Si2V (P6222), Br_i defect, Br on the Si site with the host atom pushed off it, p(HBr) = p(H2) = 1 bar, assuming no compound formation
functional: PBEsol on rescaled r²SCAN geometries
remark: not checked against measurements; the lowest interstitial has a host atom off its site, which may take a high barrier to reach; in the undisturbed crystal it would dissolve less, bind to vacancies much more strongly and perhaps move faster
log10 of the equilibrium concentration of dissolved Br in atoms per host atom at 100 °C: -114.3
log10 of the equilibrium concentration of dissolved Br in atoms per host atom at 400 °C: -65.6
log10 of the equilibrium concentration of dissolved Br in atoms per host atom at 800 °C: -43.0